Within HSE, ordered Sn0.6Ge0.4S2 (P-3m1) (biaxially strained by -2.4% in the (0001) plane, cell otherwise fixed) is found to have a theoretical smallest direct gap of 1.830 eV.